When strontium metaniobate in P4/mmm (under biaxial strain of +2.25% in the (001) plane) is calculated with DFT (r2SCAN) (remark: doubtful), the orientationally averaged effective hole mass (harmonic average) is 1.525 m0. When a sheet of W3MoS7Te (+1.2% biaxial strain in its plane) is calculated with GFN1-xTB (tight binding), the orientationally averaged effective hole mass (harmonic average) is 1.465 m0, the strain-induced change in total energy is 3.203 meV/atom and the mean in-plane 2D stress (positive = tensile) is 1.376 N/m. We ran optB88-vdW on SnSrBr$_{4}$ in P4/nmm (at p = 3 GPa) and found that its orientationally averaged effective hole mass (harmonic average) is 0.900 m0. We ran DFT-PBE on LaYAl2O6 in I-42m (+2% biaxial strain in the (100) plane) and found that its orientationally averaged effective hole mass (harmonic average) is 0.975 m0. We ran DFT-PBE on BiNbK$_{2}$O$_{6}$ in Fm$\bar{3}$m (remark: doubtful) and found that its orientationally averaged effective hole mass (harmonic average) is 1.449 m0. When Al$_{3}$Cu$_{2}$AgO$_{6}$ in C2/m (under biaxial strain of -1.5% in the (001) plane) is calculated with DFT-PBEsol, the orientationally averaged effective hole mass (harmonic average) is 1.357 m0, the strain-induced change in total energy is 3.407 meV/atom and the average of the two in-plane principal stresses (tension taken as positive) is -3.368 GPa. We ran DFT-PBEsol on Li$_{3}$NaH$_{4}$ in Pmmm (under biaxial strain of -0.75% in the (100) plane) and found that its orientationally averaged effective hole mass (harmonic average) is 0.622 m0, its strain-induced change in total energy is 0.599 meV/atom and its average of the two in-plane principal stresses (tension taken as positive) is -0.696 GPa. When ZrHf$_{3}$O$_{8}$ in I$\bar{4}$2m is calculated with DFT-PBEsol (remark: doubtful), the orientationally averaged effective hole mass (harmonic average) is 1.201 m0.